Calculated properties

- Ba₂ZrSe₄ (P2₁/m): r²SCAN+rVV10 Ba 5p electron count per atom (filled states) 6.0, Ba 5p-band center vs. VBM (occupied states) -12.41 eV, Zr 4d electron count per atom (filled states) 2.8, Se 4p electron count per atom (filled states) 5.0, Se 4p-band center vs. VBM (occupied states) -1.47 eV
- Tl₃Mn₂PaS₆ (C2/m): r²SCAN shifted to the HSE06 gap refractive index n (λ → ∞) 2.90, optical dielectric constant 8.39, n at 589 nm 3.73, Δn (long-wavelength limit) 0.099, double refraction for 589 nm light 0.486, direct absorption onset at α = 1 μm⁻¹ 1.97 eV
- Mn₂VF₈ (I4̄2m): r²SCAN+U shifted to the HSE06 gap theoretical onset energy in excess of the band gap Eg 0.26 eV, direct absorption onset at α = 10 μm⁻¹ 2.05 eV, absorption coefficient at 589 nm from direct transitions 35 per μm, ideal solar cell efficiency for a 0.5 μm thick absorber with direct absorption only 18.4 %
- BaSrAuGe₂Si (Fmmm): DFT (r2SCAN) principal EFG component Vzz at the Ba site 2.14 ×10²¹ V/m², (Vxx − Vyy)/Vzz at the Ba site 0.70, Ba quadrupolar coupling magnitude 12.2 MHz, frequency of the uppermost Ba NQR line 6.60 MHz, principal EFG component Vzz at the Sr site -1.57 ×10²¹ V/m², (Vxx − Vyy)/Vzz at the Sr site 0.66
- Ti4MoRu3 (P4/mmm), 99Ru Mössbauer spectrum: DFT (r2SCAN) mean IS (vs. metallic Ru) 0.03 mm/s
- La₃ZnGa (Cmcm): DFT (r2SCAN) cell volume per atom 28.9 A^3/atom
- C13H9Cl2N5 (P-1): r²SCAN+rVV10 formation energy per atom 0.04 eV per atom
- Mg₂Ir₃PdSn₄ (P4̄m2): DFT (r2SCAN) spectral reflectance R(λ) at 450 nm 54 %, spectral reflectance R(λ) at 550 nm 58 %, spectral reflectance R(λ) at 633 nm 59 %, spectral reflectance R(λ) at 650 nm 59 %